Computed values

## β-WB in Cmcm
RPBE results
cell length a: 3.1928 Å
unit-cell edge length b: 8.5403 Å
c-axis lattice parameter: 3.117 Å
experiment: a = 3.19 Å (oC8, on the paper's own axes)

## tungsten (W) in Im-3m, #229, uniaxial strain ⊥ (100), zero transverse strain
r²SCAN results
remark: past the first instability in r2SCAN
σ_true at 18% tensile strain: 51.2 GPa
σ_true at 21% tensile strain: 53.9 GPa
σ_true at 24% tensile strain: 55.8 GPa
σ_true at 27% tensile strain: 57.1 GPa
σ_true at 30% tensile strain: 57.3 GPa
σ_true at 33% tensile strain: 56.6 GPa

## interstitial N at the coincidence interface of RuAl(110) with Ta-terminated WC-type TaN(0001), most stable site, one solute atom per 1.51 nm², matched at 6:10 surface cells, rotated by 24.7°, TaN strained by 1.6% and -0.5%
r²SCAN results
remark: an idealized interface, with no sites tried inside the TaN
d_min(N-Al) at the N solute: 1.96 Å
d_min(N-Ru) at the N solute: 1.98 Å
d_min(N-Ta) at the N solute: 2.02 Å
Bader partial charge of the N impurity atom: -1.72 e
V_Vor(N solute): 9.4 Å3

## perovskite SrTiO3 with 1 Hf for Ti in 4 formula units, (110) film at -2% biaxial strain, space group P1
r2SCAN+rVV10 results
remark: not checked against measurements; for one orientation of the dopants
deformation energy vs. the unstressed lattice: 63.8 meV per formula unit
mean of the two in-plane principal stresses (tension taken as positive): -7.3 GPa

## clean ruthenium (0001) surface, bis(ethylcyclopentadienyl)ruthenium adsorbed on a full inhibitor layer of acetic acid (bound by AcOH → C2H3O2* + ½ H2; 7.6 per nm²), lateral cell area 1.57 nm², under 10 Pa of gas
transition-state theory on optB88-vdW//r2SCAN+rVV10 results
remark: not checked against measurements; with estimated vibrations
lg θeq for molecular adsorption at 250 °C, with no reactions considered: -9.1

## zinc-blende SiGe, Nb on the Si site (NbSi), ordered-alloy cell, N↑ − N↓ equivalent to 0 μB with defect charge +1 and 1 μB with defect charge 0
HISS results
remark: one vibration describes it poorly; one charge would lose its carrier to a band; such barriers missed their lab check, and real ones can be far lower
classical hole trapping barrier from configuration-coordinate potential energy curves, defect charge 0 before capture: 0.22 eV

## polar orthorhombic (Pca21) HfO2 with Fe on 18.8% of the cation sites and compensating vacancies on 4.69% of the O sites, stress-free, one quasi-random Hf26Fe6O61 cell
GGA-PBEsol results
remark: not checked against measurements
calculated band gap Eg (counting any defect levels): 0.56 eV

## isolated Nb⁰–Te⁰ atom pair, projectile: Nb, target: Te at rest, energy: lab frame, scattering: classical, potential: repulsive part, state: lowest found
scalar-relativistic r2SCAN results
remark: not checked against measurements
nuclear contribution to the stopping cross section at 173 eV: 472 eV Å²
nuclear contribution to the stopping cross section at 518 eV: 880 eV Å²
nuclear contribution to the stopping cross section at 1728 eV: 1600 eV Å²
nuclear contribution to the stopping cross section at 5184 eV: 2590 eV Å²

## wurtzite gallium(III) nitride, Ir interstitial (Ir_i), total magnetization (μB): 0 for q = +1, 1 for q = 0
DD-r2SCAN results
remark: a lower electronic state was found; such values missed their lab check
emission bandwidth at 0 K for electron capture by a center of charge +1: 0.29 eV
emission linewidth at 0 K for hole capture by the 0 charge state: 0.33 eV

## a-InGaO (In:Ga = 1:2), In atom (neighbours O at 2.06, 2.09, 2.10, 2.14 and 2.22 Å; nearest metal Ga at 3.13 Å; 2.52 Å from the defect) at interstitial H (charge 0; as H on metal; nearest metals Ga at 2.1 Å, Ga at 2.5 Å, In at 2.5 Å, Ga at 2.6 Å and Ga at 3.1 Å)
r²SCAN results
remark: a learned potential made the glass; this method's Ga and In couplings were 30 to 70% too small in two measured radicals; the isotropic part lacks core polarization; this form is never the stable one in HSE06
A_iso(¹¹⁵In): -100 MHz
¹¹⁵In hyperfine interaction along the principal axis of weakest coupling: -98.0 MHz
A_mid(¹¹⁵In) (hyperfine principal value of intermediate magnitude): -100 MHz
¹¹⁵In hyperfine coupling tensor principal component (largest in magnitude): -101 MHz

## c-silicon, Zr at a substitutional site (ZrSi), 1 x 10^20 uncharged defects per cm³, zirconium relaxed away from the ideal site
r2SCAN + T-matrix and Boltzmann transport results
remark: this method missed its lab check
average inverse phonon lifetime due to defects at 1 THz: 0.39 ns⁻¹
average inverse phonon lifetime due to defects at 1.5 THz: 2.7 ns⁻¹
average inverse phonon lifetime due to defects at 2 THz: 20 ns⁻¹
average inverse phonon lifetime due to defects at 3 THz: 260 ns⁻¹
average inverse phonon lifetime due to defects at 4 THz: 200 ns⁻¹
average inverse phonon lifetime due to defects at 6 THz: 150 ns⁻¹

## gas-phase dissociative electron attachment e⁻ + BH(NMe2) → B(NMe2) + H⁻
B2GP-PLYP-D3(BJ)//ωB97X-D3(BJ) results
remark: not checked against measurements
minimum energy thermochemically required for the reaction at 0 K: 2.51 eV